DFT results

Task: estimate the r²SCAN result for InNaSi2O6 pyroxene (001) (7.7 Å thick layer).
Answer: surface energy γ 1.43 J m⁻²

Q: What does PET-OMAD-S (machine-learned potential) give for AgPt (10-11) [R-3m] (4.8 Å thick layer)?
A: The surface energy γ is 1.44 J m⁻².

Q: What does PBEsol give for AgCa2 (100) [I4/mmm] (5.5 Å thick layer)?
A: The surface energy γ is 0.78 J m⁻².

Q: What does rev-vdW-DF2 give for IrRu2Hf3 (110) [P4/mmm] (9.2 Å thick layer) (remark: doubtful: it includes the strain energy of another functional's geometry)?
A: The surface energy γ is 2.23 J m⁻².